Calculated properties

Formula  Space group  Case  Functional  Result
VCl2  C2/m  +3% shear strain between [010] and [001]  HSE06+D3(BJ)  maximum phonon frequency at Γ (simulation cell) 324.4 1/cm; largest atomic spin magnetic moment 2.596 Bohr magnetons; strain energy 0.567 meV atom⁻¹; shear stress component 0.293 GPa
Mn3B4  Immm  -  MACE-MPA-0 (machine-learned potential)  maximum phonon frequency at Γ (simulation cell) 885.4 1/cm
PbSn3Te2Se2  #65  -  SG4  maximum phonon frequency at Γ (simulation cell) 137.3 1/cm
Hg3ZnTe4  Amm2  -  PET-OMat-S (machine-learned potential)  maximum phonon frequency at Γ (simulation cell) 148.6 1/cm
La2H2Te2SeS  #6  -  DFT (PBEsol)  maximum phonon frequency at Γ (simulation cell) 2213 1/cm
magnesium indium oxide  #11  -  DFT (PBEsol)  maximum phonon frequency at Γ (simulation cell) 669.2 1/cm
MgPbSn4SeS5  Pm  -  MACE-MPA-0 (machine-learned potential)  maximum phonon frequency at Γ (simulation cell) 262.0 1/cm
Ti3GeN4O2  #1  -  r2SCAN meta-GGA  maximum phonon frequency at Γ (simulation cell) 895.2 1/cm; excess enthalpy over a mechanical mixture of Cmc21 Ge2N2O and Cmc21 Ti2N2O 29.74 meV atom⁻¹
P2S  #11  -  PET-MAD-S 1.6+D3(BJ) (machine-learned potential)  maximum phonon frequency at Γ (simulation cell) 469.9 1/cm
L12 Pt3Cu  #221  -  HISS  maximum phonon frequency at Γ (simulation cell) 226.0 1/cm
PbSnSeS  #25  -  DFT (PBEsol)  maximum phonon frequency at Γ (simulation cell) 200.6 1/cm
BaHN  #63  -  DFT (PBEsol)  maximum phonon frequency at Γ (simulation cell) 3164 1/cm
Ca3NP  P63/mmc  -  MACE-MPA-0 (machine-learned potential)  maximum phonon frequency at Γ (simulation cell) 571.5 1/cm
rock-salt scandium phosphide  -  -  DFT (PBEsol)  maximum phonon frequency at Γ (simulation cell) 330.8 1/cm
calcium dialuminate  #15  -  r2SCAN meta-GGA  maximum phonon frequency at Γ (simulation cell) 945.2 1/cm
BaCaLaNbO6  #8  -  r2SCAN+D3(BJ)-ATM  maximum phonon frequency at Γ (simulation cell) 758.2 1/cm